Simulation summary

formula	symmetry	case	theory	remark	result
ordered Hf₀.₅Zr₀.₅O₂	Pc, no. 7	O-site F next to Hf-site Sc, polar orthorhombic phase, Hf and Zr in alternate (001) planes, charge -1, spin 1/2, on the O site with 2 Hf and 1 Zr at a mean 2.11 Å, about C1 symmetry, nucleus: Zr with 6 O at 2.08 to 2.27 Å and 1 F at 2.34 Å, with the most spin	PBEsol on HSE06 geometries	not checked against measurements; the sign means little, as η is near 1	quadrupole coupling eQVzz/h of ⁹¹Zr -40.6 MHz
baddeleyite (zirconium(IV) oxide)	-	Zr-site Ga next to Zr-site Ge, charge 0, spin 1/2, about C1 symmetry, nucleus: Zr with 7 O at 2.09 to 2.25 Å, 3.36 Å from the atom with the most spin	r²SCAN on HSE06 geometries	a lower, rearranged state exists	quadrupole coupling eQVzz/h of ⁹¹Zr -23.7 MHz; net spin on the atom (in its Voronoi cell) -0.004 electrons
alpha-quartz silicon(IV) oxide	P3₂21, no. 154	Si-site Ge next to Si-site Zr, charge -1, spin 1/2, about C1 symmetry, nucleus: Zr with 5 O at 1.92 to 2.57 Å, part of the defect, 3.15 Å from the atom with the most spin	r²SCAN on HSE06 geometries	a lower, rearranged state exists	quadrupole coupling eQVzz/h of ⁹¹Zr 70.5 MHz; net spin on the atom (in its Voronoi cell) 0.003 electrons
ZrSiO4	I41/amd	N on O's site next to N on O's site, charge +1, spin 1/2, about C1 symmetry, nucleus: Zr with 6 O at 2.06 to 2.42 Å and 2 N at 2.16 to 2.25 Å, 2.16 Å from the atom with the most spin	DFT-HSE06	a lower, rearranged state exists	quadrupole coupling eQVzz/h of ⁹¹Zr -33.8 MHz; field-gradient asymmetry η 0.52; net spin on the atom (in its Voronoi cell) 0.007 electrons; net s spin on the atom (in its PAW sphere) -0.001 electrons; net p spin on the atom (in its PAW sphere) 0.001 electrons; net d spin on the atom (in its PAW sphere) 0.003 electrons